{"formula": "BaSrO2", "sg": "R-3m", "case": "interstitial Li", "xc": "the study of a defect (r²SCAN, against HSE06's band edges)", "energy of formation of the defect with the Fermi energy at the gap centre, in the growth limit that favours it [eV]": -0.39, "midgap interstitial formation energy E_form relative to the elemental phase [eV]": -0.64}
{"formula": "Zr₃Fe₂Si₃", "sg": "Cmcm, #63", "xc": "DFT (r2SCAN)", "bulk modulus B [GPa]": 147}